Calculated properties

α-aluminium oxide, Ga_Al-C_O associate, charge state -1, C1 symmetry by HSE06 at r2SCAN's lattice -> C–Ga bond length at the defect 1.855 Å